Simulation summary

| Crystal | Symmetry | Functional | Result |
|---|---|---|---|
| Al1 Cu1 Ir1 Ta1 | F4̄3m | r2SCAN | shortest Ir–Al distance 2.66 angstrom; shortest Ta–Cu distance 2.66 angstrom; shortest Ta–Ir distance 2.66 angstrom |
| Pd2 Se6 V1 | C2/m | r2SCAN+rVV10 | shortest Pd–Se distance 2.50 angstrom; shortest V–Se distance 2.53 angstrom |
| B4 Hf1 Ti2 | Immm | r2SCAN | distance between nearest boron atoms 1.81 angstrom; shortest Ti–B distance 2.36 angstrom; shortest Hf–B distance 2.47 angstrom |
| Nb3 S6 Sc1 | P6₃22 | r2SCAN | shortest Nb–S distance 2.49 angstrom; shortest Sc–S distance 2.56 angstrom |
| Rb2CeCuF8 | P-1 | r2SCAN | shortest Cu–F distance 1.84 angstrom; shortest Ce–F distance 2.15 angstrom; shortest Rb–F distance 2.77 angstrom |
| N1 Ni1 Te1 | Immm | r2SCAN+rVV10 | distance between nearest nitrogen atoms 1.10 angstrom; shortest Ni–Te distance 2.47 angstrom |
| Zr4SnC2S | P-6m2 | r2SCAN | shortest Zr–C distance 2.32 angstrom; shortest Zr–S distance 2.68 angstrom; shortest Zr–Sn distance 3.11 angstrom |
| SrEuTe2 | R-3m | r2SCAN+rVV10 | shortest Eu–Te distance 3.28 angstrom; shortest Sr–Te distance 3.32 angstrom |
| Ga1 O1 Pt1 Sc4 | Cmcm | r2SCAN | shortest Sc–O distance 2.14 angstrom; shortest Sc–Pt distance 2.57 angstrom; shortest Sc–Ga distance 2.72 angstrom |
| Ga1 Si1 Ti6 | P6̄m2 | r2SCAN | distance between nearest titanium atoms 2.73 angstrom; shortest Ti–Si distance 2.77 angstrom; shortest Ti–Ga distance 2.78 angstrom |
| Pt12InSn3 | P4/mmm | r2SCAN | shortest Pt–Sn distance 2.81 angstrom; distance between nearest platinum atoms 2.83 angstrom; shortest Pt–In distance 2.84 angstrom |
| Ca2 La1 Zn4 | Immm | r2SCAN | distance between nearest zinc atoms 2.56 angstrom; shortest Ca–Zn distance 3.08 angstrom; shortest La–Zn distance 3.27 angstrom |
| Ba1 O4 Se1 | P2₁/c | r2SCAN | shortest Se–O distance 1.64 angstrom; shortest Ba–O distance 2.72 angstrom |
| Au2 Ni1 Pt1 | P4mm | r2SCAN | shortest Ni–Pt distance 2.56 angstrom; shortest Ni–Au distance 2.68 angstrom; distance between nearest gold atoms 2.82 angstrom |
| Zr4AgN2 | Cmcm | r2SCAN | shortest Zr–N distance 2.25 angstrom; shortest Zr–Ag distance 2.78 angstrom |
| Mg5 Pd1 Zn4 | P4/mmm | r2SCAN | shortest Mg–Pd distance 2.73 angstrom; shortest Mg–Zn distance 2.81 angstrom |
| YMg2Pt9 | P4/mmm | r2SCAN | shortest Mg–Pt distance 2.76 angstrom; distance between nearest platinum atoms 2.77 angstrom; shortest Y–Pt distance 2.82 angstrom |
| Na2 Sb1 Se4 Tm1 | P2/m | r2SCAN+rVV10 | shortest Tm–Se distance 2.83 angstrom; shortest Sb–Se distance 2.86 angstrom; shortest Na–Se distance 2.97 angstrom |
| Mo4 Na4 O16 U1 | I4₁/a | r2SCAN+U | shortest Mo–O distance 1.73 angstrom; shortest Na–O distance 2.34 angstrom; shortest U–O distance 2.34 angstrom |
| TiPO4 | C2/c | r2SCAN+U | shortest P–O distance 1.51 angstrom; shortest Ti–O distance 1.94 angstrom |
| Na4TbY3S8 | R-3m | r2SCAN | shortest Y–S distance 2.75 angstrom; shortest Tb–S distance 2.76 angstrom; shortest Na–S distance 2.91 angstrom |
| CaLa3As4 | Pm-3m | r2SCAN+rVV10 | shortest Ca–As distance 3.07 angstrom; shortest La–As distance 3.07 angstrom |
| Cu1 Mo2 Pd9 | P4/mmm | r2SCAN | shortest Mo–Pd distance 2.66 angstrom; distance between nearest palladium atoms 2.74 angstrom; shortest Pd–Cu distance 2.75 angstrom |
| Mn4 Sm3 Sn4 | Immm | r2SCAN | shortest Mn–Sn distance 2.74 angstrom; shortest Sm–Sn distance 3.22 angstrom |
| Ti2TaW6 | C2/m | r2SCAN | shortest Ti–W distance 2.72 angstrom; distance between nearest tungsten atoms 2.72 angstrom; shortest Ta–W distance 2.74 angstrom |
| Cs2ZnGeCl6 | Fm-3m | r2SCAN+rVV10 | shortest Zn–Cl distance 2.47 angstrom; shortest Ge–Cl distance 2.64 angstrom; shortest Cs–Cl distance 3.61 angstrom |
| Cu1 Pr1 Sn1 | P6₃/mmc | r2SCAN | shortest Cu–Sn distance 2.62 angstrom; shortest Pr–Cu distance 3.32 angstrom |
| Ge1 Ir1 Te4 | C2/m | r2SCAN+rVV10 | shortest Ir–Te distance 2.65 angstrom; shortest Ge–Te distance 2.77 angstrom |
| Ba3 S6 U1 Zr1 | R3̄c | r2SCAN+rVV10 | shortest Zr–S distance 2.60 angstrom; shortest U–S distance 2.81 angstrom; shortest Ba–S distance 3.13 angstrom |
| Ni1 Rh2 Zr3 | Cmmm | r2SCAN | shortest Zr–Ni distance 2.77 angstrom; shortest Zr–Rh distance 2.82 angstrom |
| Cu1 Ni6 V2 | P4₂/mnm | r2SCAN | shortest Ni–Cu distance 2.45 angstrom; shortest V–Ni distance 2.45 angstrom |
| C2 Cs1 Gd1 O6 | P1̄ | r2SCAN | shortest C–O distance 1.27 angstrom; shortest Gd–O distance 2.33 angstrom; shortest Cs–O distance 2.96 angstrom |